First-principles data

bare Mo(110), surface Mo atom (bonded to 10 Mo, and to O of the adsorbate; 0.1 Å above the adsorbate-free surface's top heavy atom) beside intact adsorbed SiMe3(OH), coverage 0.89 per nm² by r2SCAN+rVV10 → lower end of the Mo–Mo bond-length range 2.73 Å, largest bonded Mo–Mo distance 3.18 Å, Mo–O bond length to the adsorbate 2.23 Å